Computed values

vdW-DF2 predicts that TiMn4Ga (space group F-43m, cubic) has a density of states within about 0.4 eV of the Fermi level of 1.299 states/eV per atom.
DFT (r2SCAN) predicts that F_N in Sr3MgN (space group R-3m, rhombohedral) (1 of 7 replaced) has a density of states within about 0.4 eV of the Fermi level of 0.694 states/eV per atom.
DFT (r2SCAN) predicts that As_Si in Mn2IrSi (space group F-43m, cubic) (1 of 8 replaced) has a density of states within about 0.4 eV of the Fermi level of 0.551 states/eV per atom, a spin polarisation near the Fermi level of 47.44 %, a net spin moment of the cell of 48.98 μB and a largest spin moment on one atom of 3.907 μB.
DFT (r2SCAN) predicts that neutral V_Cu (site 1 of 3) in AgCu5 (space group P4/mmm, tetragonal) (supercell size: 54 atoms) has a density of states within about 0.4 eV of the Fermi level of 0.286 states/eV per atom.
DFT (PBEsol) predicts that NbAu3 (space group P4/mmm, tetragonal) has a density of states within about 0.4 eV of the Fermi level of 0.540 states/eV per atom.
r²SCAN+SOC predicts that Ba2Sr2Cu (space group P4/mmm, tetragonal) has a density of states within about 0.4 eV of the Fermi level of 1.053 states/eV per atom.
r²SCAN+SOC predicts that neutral Au_i in Ca2AuZn4Si3 (space group P-4m2, tetragonal) (supercell size: 30 atoms) has a density of states within about 0.4 eV of the Fermi level of 0.212 states/eV per atom.
rev-vdW-DF2 gives A15 V3Al a density of states within about 0.4 eV of the Fermi level of 1.484 states/eV per atom, a spin polarisation near the Fermi level of -2.54 % and a largest spin moment on one atom of 0.118 μB.
DFT (PBEsol) predicts that Mg_Ta in ditantalum silicide (space group I4/mcm, tetragonal) (1 of 16 replaced) has a density of states within about 0.4 eV of the Fermi level of 0.567 states/eV per atom.
rev-vdW-DF2 gives neutral Pt_P in Sc6PtP2Se3 (space group P-1, triclinic) (supercell size: 36 atoms) a density of states within about 0.4 eV of the Fermi level of 0.521 states/eV per atom.
DFT (PBEsol) predicts that MgPt2In (space group P4/mmm, tetragonal) has a density of states within about 0.4 eV of the Fermi level of 0.284 states/eV per atom.
DFT (LDA) gives neutral palladium on the uranium site in hexagonal UPd2Al3 (space group P6/mmm, No. 191) (36-atom supercell) (remark: not the ground state) a density of states within about 0.4 eV of the Fermi level of 1.283 states/eV per atom, a spin polarisation near the Fermi level of 57.60 %, a net spin moment of the cell of 10.37 μB and a largest spin moment on one atom of 1.916 μB.
PBEsol+SOC gives W_Ti in C15 TiCr2 (1 of 8 replaced) a density of states within about 0.4 eV of the Fermi level of 0.665 states/eV per atom.
mBEEF predicts that Tl3In5Te4 (space group P3m1, trigonal) has a density of states within about 0.4 eV of the Fermi level of 0.175 states/eV per atom.
DFT (r2SCAN) gives D022 VPt3 (space group I4/mmm, tetragonal) a density of states within about 0.4 eV of the Fermi level of 0.837 states/eV per atom, a spin polarisation near the Fermi level of 36.99 % and a largest spin moment on one atom of 1.338 μB. Measurements on VPt3 (phase not stated) find an ordered moment of 1 μB (for V, 1.7 K, atomically ordered).
hybrid DFT (HSE06) predicts that Co_Pt in L12 Fe3Pt (space group Pm-3m, cubic) (1 of 8 replaced) has a density of states within about 0.4 eV of the Fermi level of 0.398 states/eV per atom, a spin polarisation near the Fermi level of -55.53 %, a net spin moment of the cell of 79.25 μB and a largest spin moment on one atom of 3.297 μB.
hybrid DFT (HSE06) gives La3InGa (space group Fmmm) a density of states within about 0.4 eV of the Fermi level of 0.663 states/eV per atom.
DFT (PBEsol) predicts that MgGa (space group P-1) has a density of states within about 0.4 eV of the Fermi level of 0.322 states/eV per atom.
DFT (PBEsol) predicts that Ni_Pd (8-fold site) in Mg3Pd4Al2 (space group P-3m1, trigonal) (1 of 16 replaced) has a density of states within about 0.4 eV of the Fermi level of 0.381 states/eV per atom.
OFR2 predicts that Nb substituting for Zr in HfZrAg2 (space group P4mm) (25% Nb) has a density of states within about 0.4 eV of the Fermi level of 0.541 states/eV per atom.
DFT (LDA) predicts that a neutral F interstitial in CaCuO2 (space group P4/mmm) (32-atom cell) has a density of states within about 0.4 eV of the Fermi level of 0.296 states/eV per atom.
BEEF-vdW gives Bi2Te3-type indium(III) telluride a density of states within about 0.4 eV of the Fermi level of 0.371 states/eV per atom.
DFT (r2SCAN) gives neutral V_As in ScNi4As2 (space group P4_2/mnm, tetragonal) (supercell size: 28 atoms) a density of states within about 0.4 eV of the Fermi level of 0.766 states/eV per atom.
rev-vdW-DF2 predicts that a neutral Zn-on-Pt antisite in Pt2PdZn4 (space group I4/mmm) (28-atom cell) has a density of states within about 0.4 eV of the Fermi level of 0.295 states/eV per atom.